{"compound": "GeSe2 (germanium diselenide)", "space_group": "Ibam", "method": "the Bethe-Salpeter equation (on r²SCAN's bands)", "BSE binding energy of the lowest singlet exciton [eV]": 0.225, "energy of the first non-dark singlet exciton relative to the lowest singlet [meV]": 225, "energy of the lowest singlet exciton relative to the lowest triplet [meV]": 61.4}
{"compound": "B3 F1 N2 O1", "space_group": "P2_1", "method": "the Bethe-Salpeter equation (on r²SCAN's bands)", "BSE binding energy of the lowest singlet exciton [eV]": 1.314, "energy of the lowest singlet exciton relative to the lowest triplet [meV]": 200.7, "f_osc (first bright exciton, optimal polarization) [per nm³]": 0.8, "total oscillator strength density of the lowest-lying bright exciton [per nm³]": 0.28, "energy of the first non-dark singlet exciton relative to the lowest singlet [meV]": 0.000, "energy of the first bright exciton relative to the lowest singlet exciton [meV]": 5}
{"compound": "As2Se2O7", "space_group": "Imm2", "method": "the Bethe-Salpeter equation (on r²SCAN's bands)", "BSE binding energy of the lowest singlet exciton [eV]": 1.144, "energy of the first bright exciton relative to the lowest singlet exciton [meV]": 0.000, "energy of the first non-dark singlet exciton relative to the lowest singlet [meV]": 0.000, "total oscillator strength density of the lowest-lying bright exciton [per nm³]": 2.75, "f_osc (first bright exciton, optimal polarization) [per nm³]": 8.2, "energy of the lowest singlet exciton relative to the lowest triplet [meV]": 784.2}
{"compound": "In1 Nd2 O6 Sc1", "space_group": "P31m", "system": "gap: G0W0", "method": "the Bethe-Salpeter equation (on r²SCAN's bands)", "BSE binding energy of the lowest singlet exciton [eV]": 0.441, "energy of the first bright exciton relative to the lowest singlet exciton [meV]": 56, "energy of the first non-dark singlet exciton relative to the lowest singlet [meV]": 47, "energy of the lowest singlet exciton relative to the lowest triplet [meV]": 287.4}